Within rev-vdW-DF2, the transition state for O penetration into the Si-terminated IrSi(011) surface (axes b < a < c, the most weakly bound atom of an adsorbed layer of 5.1 O atoms/nm² (4 per cell), with the others left on the surface, between its most stable site up to 2.15 Å deep and that 2.15 to 4.3 Å deep) (remark: the layer reconstructs the surface, and other reconstructions may be lower; a whole plane shifted sideways, so it may depend on the slab's size; the saddle leads to a state with a displaced host atom; the saddle leads to a state with another adatom moved) is found to have an elastic energy stored in the cell's host lattice by all its oxygen atoms of 4.37 eV.